Calculated properties

| formula | space group | system | functional | remark | result |
|---|---|---|---|---|---|
| K adatom on free-standing bicrystalline graphene with a pentagon-heptagon tilt boundary, θ = 21.8° | - | - | r2SCAN+rVV10 | not checked against measurements | permeation barrier across the sheet, referenced to the landing site 13.76 eV |
| LaAlO3 perovskite | - | (001)-oriented film under +3% biaxial strain, space group Imma | r2SCAN+rVV10 | not checked against measurements | energy of the strained cell relative to the stress-free cell 101.1 meV per formula unit; ½(σ11 + σ22) in the film plane (positive when tensile) 9.7 GPa |
| β-Si3N4(0001) with a mixed termination of 6.0 NH2 nm⁻² and 6.0 NH nm⁻² | - | etch step (*N)2(*NH)Si(OCH3) + H2O(g) → (*N)2Si(OCH3)(OH)···*NH2 (H2O adding across the Si-N back bond (to *NH)), 1.50 nm² supercell | HSE06-D3(BJ)//r2SCAN+rVV10 | not checked against measurements | binding energy of the reactant to the surface (negative if bound) -0.48 eV; ΔE_rxn from isolated reactants to product 0.92 eV |
| disilicon dinitride oxide | No. 36 | interstitial H (H_i), M_tot = 0 μ_B at q = +1, M_tot = 1 μ_B at q = 0 | r2SCAN | a lower electronic state was found; one charge is never the lowest (negative U); one vibration describes it poorly; from an extrapolated curve; such values missed their lab check | Huang–Rhys factor in charge state 0, starting from the geometry of charge state +1 48 |
| gas-phase dissociative electron attachment e⁻ + GeF(dmamp) → Ge(dmamp) + F⁻ | - | dmamp: 1-dimethylamino-2-methyl-2-propoxo | ωB97M-V//ωB97X-D3(BJ) | not checked against measurements | thermodynamic threshold (T = 0 K) 2.44 eV |
| amorphous In-Ga-Zn-O (In:Ga:Zn = 2:3:1) | - | In atom (bonded to 5 O; to 6 O without the defect; 2.30 Å from the defect) at an O vacancy (charge 0; the missing O was bonded to 1 In and 2 Ga; nearest metals Ga at 1.4 Å, Ga at 1.7 Å, In at 2.3 Å, Ga at 3.5 Å and Zn at 3.6 Å) | r2SCAN | such values missed their lab check, which had only other elements; a learned potential made the glass | quadrupole coupling constant C_Q of ¹¹⁵In -202 MHz; ηQ 0.33 |
| reaction Mo(NH2)Cp2* → Mo(NH2)(Cp)* + (Cp)* on Mo/N-terminated β-Mo2N(001) | - | - | harmonic transition-state theory on rev-vdW-DF2 | this method missed its lab check on barriers | log10 of the forward rate constant in s⁻¹ at 200 °C 5.4; log10 of the forward rate constant in s⁻¹ at 300 °C 6.7; log10 of the forward rate constant in s⁻¹ at 400 °C 7.6; lg(k_rev/s⁻¹) at 300 °C, site-normalised, unit coverages -0.4 |
| H2O adsorbed on a clean amorphous InGaZnO4 surface | - | coverage 0.86 per nm², reacted: split into OH (on Ga and In) and H (on O), 1 O-H bond opened | RPBE-D3//r2SCAN+rVV10 | not checked against measurements; one small patch, and a learned potential made the glass; other products may be lower | ΔE_ads, reactive, from the gas phase (exothermic < 0) -0.78 eV |
| ionizing electron–SO2(OH) collision in the gas phase that yields the SO2 cation, a neutral OH fragment and 2 free electrons | - | - | B2GP-PLYP-D3(BJ)//ωB97X-D3(BJ) | not checked against measurements | thermodynamic threshold (T = 0 K) 13.32 eV |
| gas-phase ligand exchange AlH(CH3)2 + AlH3 → AlH2(CH3) + AlH2(CH3) | - | - | PBE0-D3(BJ)//ωB97X-D3(BJ) | not checked against measurements | ΔH_rxn at 298 K -0.3 kJ mol⁻¹ |
| pristine cobalt (0001) substrate | - | surface Co atom (bonded to H and 9 Co, and to Si of the adsorbate; 0.1 Å above the adsorbate-free surface's top heavy atom; one of 6 alike) beside reacted trisilylamine (split into H8NSi3 (on Co) and H (on Co)), 1.19 nm⁻² coverage | r2SCAN ΔSCF on r2SCAN+rVV10 geometries | its lab check passed, but had no case like this; its calibration, in a metal, may not carry over; other products may be lower; about the mean of a spin-split line | cobalt 2p3/2 electron binding energy below the Fermi level after calibration against a single experimental peak 778.49 eV |
| hydroxylated α-Al2O3(0001), with 15.3 bridging OH per nm² | - | gain peak (mostly the O-H stretch of weakly hydrogen-bonded OH bonded to two Al; the higher in wavenumber of 2 such) in the infrared difference spectrum (after less before, reacting groups only, field normal to the surface, 20 cm-1 line width) of the step O-H* + SiMe2(NMe2)2 → O-SiMe2(NMe2)* + HNMe2, 1.4 nm² cell | r2SCAN+rVV10 | not checked against measurements; the product may have lower forms | IR band strength gained per cell, quoted for a single line with the same peak height 38 km/mol |
| argutite (germanium(IV) oxide) | - | substitutional Al impurity at the Ge site (AlGe) | r2SCAN | - | QTAIM charge of the Al atom with the defect in the -1 charge state 2.61 e |
| zircon (ZrSiO4) | - | substitutional Ge impurity at the Si site (GeSi), using elemental reference phases for the atomic chemical potentials | HSE06 | not checked against measurements | E_form (EF at midgap) 3.86 eV; q minimizing the formation energy E_f(q) at EF = Eg/2 above the VBM 0.00 e; E_form at the VBM (q = 0) 3.86 eV |
| fluorinated β-Ga2O3(010) with 11.6 F/nm² | - | reaction Ga(OCH3)* + 2 F* → Ga vacancy + GaF2(OCH3)(g) at a top Ga atom (originally bonded to 3 F and 2 O), surface unit cell of 1.37 nm² | rev-vdW-DF2//r2SCAN+rVV10 | not checked against measurements; the surface is metastable, as it has a lower form | etch product desorption energy 4.39 eV |
| amorphous In-Ga-Zn-O (In:Ga:Zn = 1:1:2) | - | O atom (bonded to 1 Ga and 2 Zn; 3.40 Å from the defect) at an O vacancy (charge 0; the missing O was bonded to 2 In and 1 Ga; nearest metals In at 2.0 Å, In at 2.4 Å, Ga at 2.6 Å, Zn at 3.1 Å and In at 3.8 Å) | r2SCAN | not checked against measurements; a learned potential made the glass; with the core hole its sign may differ | O 1s binding energy shift in the initial-state approximation, relative to the O mean in the pristine film -0.12 eV; initial-state contribution to the O 1s binding energy shift, referenced to the same atom with no defect present 0.16 eV |